Simulation summary

TaCl4 surface species on an Al3Ta(110) slab with aluminum termination
functional: r2SCAN+rVV10//rev-vdW-DF2
remark: the same calculation in rev-vdW-DF2 missed its lab check on binding energies; the program warned about an electronic state
harmonic free energy of adsorption at 10 Pa (200 °C): -1.95 eV
harmonic free energy of adsorption at 10 Pa (300 °C): -1.66 eV
harmonic free energy of adsorption at 10 Pa (400 °C): -1.38 eV

an isolated pair of neutral He and Be atoms, lowest electronic state found, relative to the separate atoms
functional: scalar-relativistic PBE0
remark: not checked against measurements
interaction energy (0.6 Å apart): 24.89 eV
interaction energy (0.7 Å apart): 15.15 eV
interaction energy (0.8 Å apart): 9.578 eV
interaction energy (0.9 Å apart): 6.355 eV
interaction energy (1 Å apart): 4.461 eV
interaction energy (1.1 Å apart): 3.316 eV

Ge–N hydrolysis step in wet etching of surface-oxidized germanium nitride by aqueous acid (H3O⁺ on the Ge(OH)3-NH2 cluster), plus 3 explicit H2O, etchant conc. 1 M, proceeding associatively
functional: PBE0-D3(BJ)/SMD//B3LYP-D4
remark: this method missed its lab check
Gibbs energy of the reactant complex relative to the separated reactants (25 °C): -15.8 kJ/mol
Gibbs energy of the first transition state relative to the separated reactants (Ge-O forms, 25 °C): -0.4 kJ/mol
Gibbs energy of the first intermediate relative to the separated reactants (adduct, 25 °C): -22.6 kJ/mol
Gibbs energy of the second intermediate relative to the separated reactants (adduct, 25 °C): -7.2 kJ/mol
Gibbs energy of the third transition state relative to the separated reactants (Ge-N breaks, 25 °C): 18.8 kJ/mol
Gibbs energy of the product complex relative to the separated reactants (25 °C): -50.4 kJ/mol

gas-phase DI channel e⁻ + MoH2 → 2e⁻ + MoH⁺ + H
functional: PBE0-D3(BJ)//ωB97X-D3(BJ)
remark: not checked against measurements
thermochemical threshold energy at 0 K: 10.02 eV

w-AlN(0001) capacitor with IrO2-terminated SrIrO3(001) electrodes under short-circuit boundary conditions, 8 cation planes thick, cubic perovskite SrIrO3 strained to fit the film, single domain
functional: r2SCAN+rVV10
remark: not checked against measurements; an electrode reconstructed; an interface reacted
out-of-plane polarization in the film's middle as a share of the bulk's: 99 %

PZT 50/50 in R3m, rhombohedral, arsenic in an interstitial position
functional: r2SCAN
remark: the spin is unsure; a lower state may be missing; the guest may have taken a host atom's site
unpaired electrons (charge -3): 0.0

*MoO(C2H5)Cl2 + *H → *MoOCl2 + *C2H6 on Mo(110)
functional: optB88-vdW//rev-vdW-DF2
remark: this method puts whole depositions too far uphill
reaction energy (each species adsorbed separately): 0.34 eV

interstitial hydrogen in amorphous indium gallium oxide (In:Ga = 1:5), 180-atom supercell, sample 1, EF at the CBM, referenced to ½H2
functional: HSE06
remark: a learned potential made the glass; not checked against measurements
formation energy at the most stable site (charge +1): -0.47 eV
formation energy at the most stable site (charge -1, counting only the hydride at -1): 0.52 eV

vanadium disilicide in P6222, hexagonal, randomly placed Si vacancies, 18% of Si sites, equivalent to 12.2 per 100 total lattice sites
functional: r2SCAN on PBEsol geometries
remark: the lattice partly rebuilt itself on relaxing; a cell changed shape, which a film might not allow
rough share of the projected density of states at the Fermi level (on V): 91 %
rough share of the projected density of states at the Fermi level (on Si): 9 %

alpha-quartz silica, complex of silicon-site phosphorus and interstitial oxygen, charge +1, atom: O with 1 O at 1.47 Å and 1 P at 1.58 Å, part of the defect
functional: r2SCAN ΔSCF
remark: such values missed their lab check; less sure, as charge may have moved towards the hole
core-level O 1s binding-energy shift (relative to the perfect crystal): 3.22 eV
final-state (screening) part of the O 1s shift (relative to the perfect crystal): -0.69 eV

amorphous phase of In-Ga-Zn-O with 5:1:3 cation stoichiometry, O atom (bonded to 2 In and 2 Zn; 3.01 Å from the defect) at interstitial H (charge -1; as a hydroxyl; nearest metals Zn at 2.4 Å, Ga at 2.5 Å, In at 2.6 Å, In at 2.7 Å and In at 2.8 Å)
functional: LAK on r2SCAN geometries
remark: such values missed their lab check; a learned potential made the glass; metals trap two of the electrons, and in HSE06 such forms are almost never as stable as charge +1
quadrupole coupling C_Q of ¹⁷O: 1.47 MHz

Σ55 (9-52)[11-2] symmetric tilt grain boundary in bcc Nb
functional: r2SCAN
shortest Nb-Nb distance: 2.52 Å

amorphous form of InGaZnO4, O atom (bonded to 1 In and 2 Ga; to 1 In, 2 Ga and 1 Zn without the defect; 2.86 Å from the defect) at interstitial H (charge +1; as a hydroxyl; nearest metals Ga at 2.3 Å, Zn at 2.6 Å, In at 2.8 Å, In at 2.9 Å and In at 3.0 Å)
functional: r2SCAN
remark: not checked against measurements; a learned potential made the glass; includes a lasting rearrangement of the glass; without the cell's charged background, about 0.2 eV higher per unit of positive charge; with the core hole its sign may differ
initial-state O 1s binding-energy shift (relative to its element's mean in the defect-free film): 0.12 eV
initial-state O 1s binding-energy shift (relative to the same atom without the defect): -0.20 eV

gaseous PdMe, name: methylpalladium
functional: ωB97M-V//ωB97X-D3(BJ)
Pd 4d share of the extra electron's orbital in the relaxed anion: 37 %
Pd 5s share of the extra electron's orbital in the relaxed anion: 29 %
C 2p share of the extra electron's orbital in the relaxed anion: 23 %
share of the extra electron's orbital in the relaxed anion that lies outside the free atoms' occupied shells: 10 %
root-mean-square radius of the extra electron's orbital in the relaxed anion: 1.9 Å

O2 interstitial in amorphous In-Ga oxide with a cation ratio of In:Ga = 1:2, charge -1, as a superoxide ion, with O bonded to Ga at 2.27 Å, and O bonded to Ga at 2.08 Å
functional: r2SCAN
remark: a learned potential made the glass
O-O bond length: 1.323 Å
highest harmonic wavenumber of the defect's atoms, with the host held: 1170 cm-1
mean Bader charge of that O: -0.41 e

HfO2, polar orthorhombic phase (Pca21), epitaxially strained to the (011) plane of the polar phase at -3% biaxial strain, in its own lowest-energy orientation
functional: r2SCAN+rVV10
remark: not checked against measurements
shortest edge of the pseudocubic cell: 5.030 Å
middle edge of the pseudocubic cell: 5.031 Å
longest edge of the pseudocubic cell: 5.074 Å

otherwise H-covered Si(110), reaction Ga(CH3)3(g) → Ga(CH3)2* + CH3* (dissociative adsorption) at two top atoms that surface each other across a trough (bare Si and bare Si), 1.25 nm² cell
functional: r2SCAN+rVV10
remark: this method missed its lab check on barriers; no saddle was found; the barrier from the intact adsorbed state is unknown
activation barrier (from the start of the path): 0.00 eV

an isolated pair of neutral P and Cd atoms, lowest electronic state found, classical scattering by the repulsive part of the potential, by centre-of-mass energy
functional: scalar-relativistic CCSD(T)
remark: not checked against measurements; a point of its curve is missing
momentum-transfer cross section (at 100 eV): 3.82 Å²
momentum-transfer cross section (at 300 eV): 2.35 Å²

gaseous Ga(nacnac), nacnac: N,N'-dimethyl-2,4-pentanediiminato
functional: ωB97M-V//PBE0-D3(BJ)
ground-state spin multiplicity: 1

Mo native oxide, modeled as a-MoO3 with 4.1 OH/nm², reaction O-H* + butanal → O-(butanal·H)*, surface cell area 1.46 nm², p = 10 Pa
functional: transition-state theory on rev-vdW-DF2//r2SCAN+rVV10
remark: this method missed its lab check on sticking probabilities; an upper limit; from a constrained structure, not a true saddle; one patch of a glass that a learned potential made; with estimated vibrations
Arrhenius activation energy of the reaction from the adsorbed state (250 °C): 0.52 eV
log10 of the rate constant of the reaction from the adsorbed state in s⁻¹ (250 °C): 6.8
log10 of the reverse rate constant in s⁻¹ (250 °C): 7.7
log10 of the forward rate per site in s⁻¹, ignoring the reverse reaction (250 °C): 1.9

nickel monoaluminide in Pm-3m, cubic, vacancy-mediated migration of sodium, substituting for Ni, as a complex with a vacant Ni site
functional: PBEsol on r2SCAN geometries
remark: not checked against measurements
solute-vacancy binding energy (positive if they attract): 0.10 eV

clean m-ZrO2(-111), etch step *Zr + *OH + HBr(g) → *Zr-Br + H2O(g) (HBr turning OH into H2O; once the site has reacted with 1 HBr), A = 1.33 nm² per surface cell
functional: r2SCAN+rVV10
remark: not checked against measurements
adsorption energy before reaction (negative if bound): -0.44 eV
reaction energy (from the separated reactants to the separated products): -0.33 eV
reaction energy (from the separated reactants to the adsorbed products, before desorption): -0.87 eV
desorption energy of the gaseous product: 0.54 eV

GaN(0001), with OH on three in four of the top Ga atoms and H2O on the rest, reaction O-H* + MoO2Cl2 → O-MoO2Cl* + HCl (first ligand exchange), 1.05 nm² cell
functional: r2SCAN+rVV10
remark: other bonds change too; the polar slab has an unscreened field
zero-point correction to the activation barrier (from the adsorbed state): -0.14 eV
zero-point correction to the transition-state energy (relative to the separated reactants): -0.10 eV
zero-point correction to the adsorption energy before reaction: 0.03 eV
zero-point correction to the reaction energy (from the separated reactants to the separated products): -0.11 eV

complex of substitutional Sn_B and a neighboring H adatom in an isolated h-BN monolayer
functional: HSE06
remark: depends on the cell's size; not checked against measurements
binding energy (positive if they attract) (between neutral defects): 4.04 eV

amorphous phase of In-Ga-Zn-O with 1:2:1 cation stoichiometry, O atom (bonded to 2 In and 2 Ga; 2.95 Å from the defect) at interstitial H (charge -1; as H on metal; nearest metals Zn at 1.7 Å, Ga at 1.9 Å, Ga at 2.5 Å, Ga at 2.8 Å and Zn at 3.1 Å)
functional: LAK on r2SCAN geometries
remark: such values missed their lab check; a learned potential made the glass; usually not the lowest form at this charge; includes a lasting rearrangement of the glass
quadrupole coupling C_Q of ¹⁷O: 2.90 MHz

*RhCl3 + *Al → *RhCl2 + *AlCl on Rh(111)
functional: optB88-vdW//rev-vdW-DF2
remark: the same calculation in rev-vdW-DF2 missed its lab check; no saddle, as the path falls straight to the products; the top lies below the separated reactants or products
energy of the proposed path's top above the separately adsorbed reactants: -0.03 eV

copper in Fm-3m, cubic, In on Cu's site at the intrinsic stacking fault on (111)
functional: PBEsol on r2SCAN geometries
remark: not checked against measurements
segregation energy (on the site nearest the fault plane, negative if bound): -0.073 eV

amorphous ternary oxide containing gallium and zinc in a mole ratio of 1 to 5, Zn atom (neighbours O at 1.94, 1.95, 2.00 and 2.08 Å; nearest metal Ga at 2.84 Å; 4.69 Å from the defect) at an O vacancy (charge +1; the missing O was bonded to 1 Ga and 3 Zn; nearest metals Ga at 1.7 Å, Zn at 1.9 Å, Zn at 2.5 Å, Zn at 2.7 Å and Ga at 3.2 Å)
functional: r2SCAN
remark: not checked against measurements; a learned potential made the glass; the isotropic part lacks core polarization; this form is never the stable one in HSE06
isotropic ⁶⁷Zn hyperfine coupling: 7.1 MHz
principal ⁶⁷Zn hyperfine value (smallest in size): 6.2 MHz
principal ⁶⁷Zn hyperfine value (middle in size): 6.6 MHz
principal ⁶⁷Zn hyperfine value (largest in size): 8.4 MHz

niobium arsenide in I41md, tetragonal, free-standing 1.18 nm thick (001) film, 8-atomic-layer slab, asymmetric termination, ordered H adsorption on the Nb-terminated top side at a coverage of 8.3 × 10¹⁴ atoms/cm²
functional: PBEsol on rescaled r2SCAN geometries
remark: not checked against measurements
adsorption energy per H atom (against ½ H2, negative if bound, without zero-point energy): -0.90 eV

amorphous ternary oxide containing gallium and zinc in a mole ratio of 1 to 1, O atom (bonded to 1 Ga and 2 Zn; 2.78 Å from the defect) at an O vacancy (charge +2; the missing O was bonded to 1 Ga and 3 Zn; nearest metals Ga at 2.5 Å, Zn at 2.6 Å, Zn at 2.7 Å, Zn at 2.8 Å and Ga at 3.6 Å)
functional: HSE06 on r2SCAN geometries
remark: such values missed their lab check; a learned potential made the glass; includes a lasting rearrangement of the glass; the sign means little, as η is near 1
quadrupole coupling C_Q of ¹⁷O: -5.30 MHz

a shorted capacitor of wurtzite AlN (0001) between Ti-ended TiB2(0001) electrodes, 8 cation planes thick, AlB2-type TiB2 strained to fit the film, abrupt single-domain model
functional: r2SCAN+rVV10
remark: not checked against measurements
out-of-plane zero-field polarization of the structure in the film's middle (counted from the layered hexagonal structure): 140.0 μC/cm²
electric displacement field in the film's middle: 144.7 μC/cm²
out-of-plane strain in the film's middle (relative to the bulk at the same in-plane lattice): 0.4 %
mean out-of-plane polar cation-anion offset in the bulk: 0.59 Å

(Ca, Ti)-codoped w-AlN with Ca on 8.33% and Ti on 8.33% of cation sites, (0001) epitaxial film, -3% biaxial strain, alloy modeled by one Al40Ca4Ti4N48 SQS
functional: r2SCAN
remark: not checked against measurements
lattice constant a: 3.088 Å
lattice constant c: 5.138 Å